First-principles data

When the reaction Si-O + H2S → Si-SH + H-O of one molecule with one Si-O bond in porous OSG (SiCOH) network of composition Si₂₇C₁₈O₄₅H₅₄ with three Si atoms for every two methyl groups (at one 1.61 Å bond picked for a low transition state, with the attacked Si bonded to 4 O, and the leaving O to 2 Si at an angle of 146° to the bond) is calculated with rev-vdW-DF2 on r2SCAN+rVV10 geometries (remark: the same calculation in r2SCAN+rVV10 missed its lab check on reaction energies; the glass is a bond-switching model), the ΔE_r with respect to the isolated gas molecule and the empty glass host (exothermic if < 0) is 0.59 eV. We ran r2SCAN+rVV10 on the reaction Ti-O + NH3 → Ti-NH2 + H-O of one molecule with one Ti-O bond in amorphous TiSi2O6 (at one 1.82 Å bond picked for a low transition state, with the attacked Ti bonded to 6 O, and the leaving O to 1 Si and 1 Ti at an angle of 140° to the bond) (remark: this method missed its lab check on reaction energies; a learned potential made the glass; other bonds change too; the search is unsure in glasses with a metal; the attacked bond doesn't fully break) and found that its ΔE_r with respect to the isolated gas molecule and the empty glass host (exothermic if < 0) is -0.58 eV. When the reaction Ga-O + NH3 → Ga-NH2 + H-O of one molecule with one Ga-O bond in amorphous-phase Ga₂O₃ (at one 1.84 Å bond picked as typical, with the attacked Ga bonded to 4 O, and the leaving O to 3 Ga at angles of 114° and 114° to the bond) is calculated with PBE0-D3(BJ) on r2SCAN+rVV10 geometries (remark: the same calculation in r2SCAN+rVV10 missed its lab check on reaction energies; a learned potential made the glass; other bonds change too; the search is unsure in glasses with a metal; the attacked bond doesn't fully break; includes a lasting rearrangement of the glass), the ΔE_r with respect to the isolated gas molecule and the empty glass host (exothermic if < 0) is 1.26 eV. We ran RPBE//r2SCAN+rVV10 on the reaction SiH2Cl2(g) → SiH2Cl* + Cl* (dissociative adsorption; SiH2Cl goes to the Al rest atom and Cl to the Al adatom) at an adatom and the nearest rest atom (bare Al and bare Al) on clean AlN(0001)-2×2 with Al adatoms (1.00 nm² cell) (remark: not checked against measurements; other bonds change too; the product isn't quite the equation's) and found that its E(product) − E(separated reactants) is -2.86 eV.